First-principles data

formula  space group  system  functional  remark  result
orthorhombic ZrSi2  Cmcm, no. 63  free-standing 1.1 nm thick (001) film, 6 atomic layers  PBEsol on rescaled r2SCAN geometries  this method missed its lab check on elements' work functions  WF 4.35 eV
NH2O⁻-induced rupture of the Si–H bond of Si(OH)3-H in aqueous media  -  3 further explicit waters, etchant at 1 mol/L, an alternative to the lowest path found, associative path  ωB97M-V/C-PCM//B3LYP-D4  this method missed its lab check  ΔG‡(25 °C, largest rise from reactants or any earlier minimum) 65.2 kJ/mol
AlN (P63mc) with Y on 2.78% of the Al sites (1.3×10²¹ cm⁻³)  -  periodic array of neutral dopants, at the undoped r2SCAN lattice, no spin-orbit coupling  TASK on r2SCAN geometries  not checked against measurements  ratio of free-carrier concentration in the host bands to dopant concentration 0.00
additional silver atom in the amorphous ZrSiO4 matrix  -  charge -1, Fermi level at mid-gap, mean over cells' lowest sites  r2SCAN+rVV10 on r2SCAN geometries  not checked against measurements; a learned potential made the glass  incorporation energy with respect to bulk Ag 3.32 eV; solution energy relative to a free Ag atom 0.15 eV
AlN(10-10), with one F on each top Al and one H on each top N  -  Mo atom (bonded to 2 O and 2 Cl, and to 2 F of the surface) of intact adsorbed MoO2Cl2, coverage 1.08 per nm²  HSE06 ΔSCF on r2SCAN+rVV10 geometries  not checked against measurements; less sure for a transition metal in a compound  chemical shift of the molybdenum 3d5/2 binding energy relative to Mo with 2 O and 2 Cl neighbours in MoO2Cl2 vapour -1.09 eV
the gas-phase dissociative ionization e⁻ + Mo(NtBu)Cl → Mo(NtBu)⁺ + Cl + 2 e⁻  -  -  CCSD(T)//ωB97X-D3(BJ)  not checked against measurements; some of this molecule's thresholds have a large triples correction  thermochemical onset at 0 K 10.99 eV
alpha-Al2O3  R-3c, no. 167  Ge_Al-Ge_Al complex, charge -1, spin 1/2, about C1 symmetry  r2SCAN on HSE06 geometries  this charge is never the stable one  total aluminum spin population 0.01 electrons; total germanium spin population 0.40 electrons; total oxygen spin population 0.58 electrons
oxo-transfer reaction MoBr4 + N2O → MoOBr4 + N2 in the gas phase  -  -  transition-state theory with Eckart tunneling on r2SCAN-D4//ωB97X-D3(BJ)  the same calculation in ωB97M-V missed its lab check on rates; spin-contaminated; needs a change of spin, so may be far slower; a path in another spin may be far faster; a far lower saddle may exist  log10 k (k in cm³ molecule⁻¹ s⁻¹, 100 °C, singlet path, high-pressure limit) -27.5; log10 k (k in cm³ molecule⁻¹ s⁻¹, 200 °C, singlet path, high-pressure limit) -24.5; log10 k (k in cm³ molecule⁻¹ s⁻¹, 300 °C, singlet path, high-pressure limit) -22.5; log10 k (k in cm³ molecule⁻¹ s⁻¹, 400 °C, singlet path, high-pressure limit) -21.0
the aqueous cleavage of the Si-N bond of Si(NHSiH3)(OH)2-NHSiH3 (a cluster model of silicon nitride) by acid hydrolysis with H3O⁺  -  3 further explicit waters, etchant at 1 mol/L, associative path  r2SCAN-D4/SMD//B3LYP-D4  this method missed its lab check  relative Gibbs energy of intermediate 3 (adduct, 25 °C, separated reactants = 0) 37.4 kJ/mol; relative Gibbs energy of intermediate 4 (adduct, 25 °C, separated reactants taken as zero) -5.8 kJ/mol
gaseous ZrCl(OMe)3  -  name: chlorotrimethoxozirconium  binary-encounter-Bethe (BEB) theory on G0W0 levels//ωB97X-D3(BJ)  not checked against measurements  total ionisation cross section σ_ion for 12 eV electrons 0.673 Å²; total ionisation cross section σ_ion for 15 eV electrons 3.03 Å²; total ionisation cross section σ_ion for 20 eV electrons 7.85 Å²; total ionisation cross section σ_ion for 30 eV electrons 14.8 Å²; total ionisation cross section σ_ion for 50 eV electrons 20.9 Å²; total ionisation cross section σ_ion for 70 eV electrons 22.4 Å²
an extra Ar atom in amorphous Ti35Al15N50  -  in one cell, at the most stable site, with nearby atoms Ti 2.44, Al 2.70, N 2.70, N 2.76, Ti 2.89, Ti 3.03 Å away, without zero-point energy  r2SCAN  not checked against measurements; the glass itself settled at a site, which makes this unsure; a most stable site has a host atom moved to another place, and a lower one may have been missed; a learned potential made the glass  minimum solution energy per Ar atom, referenced to gaseous Ar 2.36 eV
pyridine adsorbed on TiN(111), with a full layer of F in the places of the next N  -  coverage 1.08 per nm², intact  r2SCAN+rVV10  an idealized termination  distortion energy of the surface on adsorption 0.01 eV; E_def(adsorbate) 0.00 eV; ΔE_int of the deformed adsorbate and slab -0.46 eV; nonlocal dispersion contribution to the adsorption energy -0.34 eV
h-BN  -  Be_B-N_B complex, at the measured lattice, charge +1, atom: Be with 3 N at 1.52 to 1.62 Å, part of the defect  PBEsol ΔSCF on r2SCAN geometries  such values missed their lab check, which had only other elements  Be 1s core-level binding energy shift relative to substitutional Be on the B site in charge state -1 2.69 eV
amorphous SiC:H dielectric whose H atomic fraction is 42% (represented by Si40C44H60)  -  reaction Si-H + HBr → Si-Br + H2 of one molecule with one Si-H bond, at one 1.5 Å bond picked for a low transition state, with the attacked Si bonded to 1 H and 3 C, and the leaving H to 1 Si  PBE0-D3(BJ) on r2SCAN+rVV10 geometries  the glass is a bond-switching model  calculated Eg (Γ point, unreacted cell without the molecule) 4.32 eV; calculated Γ-point band gap of the supercell in the pre-reaction complex 4.32 eV; calculated Γ-point band gap of the cell at the transition state 3.56 eV; calculated band gap Eg of the simulation cell (Γ point, product) 4.29 eV
triclinic Ge4SeS3  P-1, no. 2  Pt_i, an ordered alloy  DD-RSH-CAM  -  Pt–Ge nearest-neighbour bond length for charge +2 2.33 Å; Pt–S nearest-neighbour bond length for charge 0 2.28 Å
Co_Cu defect 2.1 Å below the Cu(111) surface  -  -  rev-vdW-DF2  a lower magnetic state may have been missed  height of the cobalt atom over the uppermost atoms of the pristine surface -2.05 Å; shift of Co from its lattice site 0.01 Å; nearest Co–Cu separation 2.50 Å; Bader effective charge of Co 0.00 e; largest shift in a host atom's position 0.02 Å